First-principles data

## IrPt2Ni5Si8 in Pm, -2.4% (001) biaxial strain
LDA results
N(E) within ~0.4 eV of EF: 0.260 states/eV per atom